First-principles data

Task: estimate the r2SCAN meta-GGA result for the 24 In atoms in low-density a-InGaZnO4 model with ρ = 5.53 g·cm⁻³ (quenched sample no. 3, free of defects) (remark: such values missed their lab check, which had only other elements; a learned potential made the glass).
Answer: mean absolute C_Q(¹¹⁵In) (all sites) 188 MHz, site-averaged magnitude of the ¹¹⁵In NMR quadrupolar coupling C_Q (9 sites with 5 O in the first coordination shell) 217 MHz and site-averaged magnitude of the ¹¹⁵In NMR quadrupolar coupling C_Q (13 sites with 6 O in the first coordination shell) 171 MHz